formula; case; functional; remark; result
the reaction Ni(Me-amd)2* + H* → Ni(Me-amd)* + HMe-amd* on Al-terminated Ni2Al3(10-11); HMe-amd: N,N'-dimethylacetamidine, Me-amd: N,N'-dimethylacetamidinate; r2SCAN+rVV10//rev-vdW-DF2; this method puts whole depositions too far uphill; ΔE of reaction with adsorbates at infinite separation -0.59 eV
elementary step H2O2* → OOH* + H* on the Ir(111) surface precovered by 2.5 Me-amd nm⁻²; 1.61 nm² cell, Me-amd: N,N'-dimethylacetamidinate; r2SCAN+rVV10//rev-vdW-DF2; "not checked against measurements; an adsorbed state may be short-lived"; ΔE of reaction with adsorbates at infinite separation -0.25 eV
cyclo[CCH2CH2CHCCHCH2CH]* + O* → cyclo[CCHCH2CHCCHCH2CH]* + OH* on Pt(111); -; optB88-vdW//rev-vdW-DF2; not checked against measurements; ΔE of reaction with adsorbates at infinite separation 0.02 eV
amorphous Al2O3 with 7.2×10¹⁴ OH/cm²; reaction O-H* + WF6 → O-WF5* + HF (first ligand exchange), 1.11 nm² cell; HSE06-D3(BJ)//r2SCAN+rVV10; "not checked against measurements; one patch of a glass that a learned potential made"; overall reaction energy at the best site found, separated reactants to separated products -1.21 eV
the reaction HfH(cyclo[CCHCHCHCH])(NH)Cl* → HfH(cyclo[CCHCHCHCH])(NH)* + Cl* on Hf/N-terminated HfN(100); -; rev-vdW-DF2; this method puts whole depositions too far uphill; ΔE of reaction with adsorbates at infinite separation -0.02 eV
reaction NH* → H* + N* on Al/Cu-terminated η2-CuAl(001) (axes b < c < a); -; RPBE//rev-vdW-DF2; not checked against measurements; ΔE of reaction with adsorbates at infinite separation 0.62 eV
reaction CO* → C* + O* on Si-terminated tetragonal WSi2(112) precovered with 14.5 Si per nm²; 1.24 nm² cell; optB88-vdW//rev-vdW-DF2; "not checked against measurements; the surface itself rearranges; the layer rearranges into a lower form than its reference; an adsorbed state may be short-lived; the search may have missed a lower arrangement of the layer"; ΔE of reaction with adsorbates at infinite separation -2.38 eV
amorphous-phase InGaZnO4; reaction In-O + HF → In-F + H-O of one molecule with one In-O bond, at one 2.12 Å bond picked for a low transition state, with the attacked In bonded to 6 O, and the leaving O to 1 Zn and 2 In at angles of 116° and 138° to the bond; r2SCAN+rVV10; "this method missed its lab check on reaction energies; a learned potential made the glass; other bonds change too; the search is unsure in glasses with a metal; the molecule falls apart with no barrier; the attacked bond doesn't fully break"; net reaction energy E_rxn (reference: molecule in vacuum and empty glass matrix, negative values favorable) -1.08 eV